DFT results

gas-phase dissociative electron attachment e⁻ + Hdmpd → (CH3)2CCHC(CH2)2 + H⁻, parent molecule: 2,4-dimethyl-1,3-pentadiene
functional: ωB97M-V//ωB97X-D3(BJ)
remark: not checked against measurements
thermodynamic threshold energy at 0 K: 3.00 eV

gas-phase dissociative electron attachment e⁻ + ZrCl3(OEt) → ZrCl2(OEt)⁻ + Cl
functional: B2GP-PLYP-D3(BJ)//ωB97X-D3(BJ)
remark: not checked against measurements
thermodynamic threshold energy at 0 K: 4.14 eV